DFT results

## Pt3AuSb8 [R-3]
PET-MAD-S 1.6 (machine-learned potential) results
lowest zone-centre optic mode frequency (negative when imaginary): 60.14 cm⁻¹